First-principles data

Q: What does PBE+D3(BJ) give for BiSbSe3 in R3m, #160 (ordered, space group R3m, 50% unlike pairs)?
A: The density is 6.932 g/cm3, the average nearest-neighbor distance is 2.835 Å, the a is 8.170 Å and the unit cell dimension c is 28.23 Å.